Simulation summary

VTiCN (space group R3m), (11-20) surface, 4.4 Å film by vdW-DF2 (remark: doubtful: it includes the strain energy of another functional's geometry) => surface energy γ 2.5 J/m²
In4Se3 (space group Pnnm), (110) facet, 9.3 Å film by DFT (LDA) => surface energy γ 0.5 J/m²
HfW (space group Pm-3m), (110) facet, 11.6 Å film by MACE-MPA-0 (machine-learned potential) => surface energy γ 2.2 J/m²
GeN2Zn (space group P2_1/c), (010) facet, 6.4 Å film by DFT (r2SCAN) (remark: doubtful: it includes the strain energy of another functional's geometry) => surface energy γ 1.5 J/m²
GeMnPd (space group P-62m), (10-10) facet, 10.1 Å film by MACE-MPA-0 (machine-learned potential) => surface energy γ 1.2 J/m²
δ′-NNb, (10-10) facet, 5.1 Å film by PET-OMat-S (machine-learned potential) => surface energy γ 1.6 J/m²
HfGeO4 (space group I41/a), (001) surface, 10.6 Å film by DFT (r2SCAN) => surface energy γ 1.2 J/m²
SSeSn (space group Imma), (110) facet, 5.3 Å film by DFT (r2SCAN) => surface energy γ 0.3 J/m²
CTaW (space group P3m1), (11-20) facet, 7.7 Å film by DFT-PBE (remark: doubtful: it includes the strain energy of another functional's geometry) => surface energy γ 3.6 J/m²
Ag2Se (space group Cmcm), (100) surface, 6.9 Å film by SevenNet-0 (machine-learned potential) => surface energy γ 0.2 J/m²
quartz (O2Si) (space group P3_221), (0001) facet, 14.7 Å film by PET-MAD-S 1.6 (machine-learned potential) => surface energy γ 2.5 J/m² [expt.: O2Si (quartz, P3121): mean surface energy 0.78 J/m² (powder)]
B6La (space group Pm-3m), (111) facet, 11.9 Å film by PW91 (remark: doubtful: it includes the strain energy of another functional's geometry) => surface energy γ 1.5 J/m²